| compound | method | static dielectric constant |
|---|---|---|
| CHA zeolite SiO$_2$ containing 6 –CF$_2$– linkages | PBE perturbation theory for the electronic part and Born charges, with r2SCAN-D4 force constants | 3.15 |